First-principles data

At the non-SCC DFTB (tight binding) level, SiC (space group P-6m2, no. 187) shows a total energy with respect to the P3m1 structure of 1214 meV atom⁻¹.

At the DFT (PBE) level, LaZn2Pt3 (space group Cmmm) (-0.8% uniaxial strain along [010]) (remark: doubtful: the k-mesh, or the interpolation on it, may be too coarse) shows a N(E) within ~0.2 eV of EF of 0.534 states/eV per atom.